Computed values

With WC, we obtain for the (101) surface of Sc5PtNi4 in P4/mmm (9.3 Å film) an E_vac − E_F of 3.1 eV.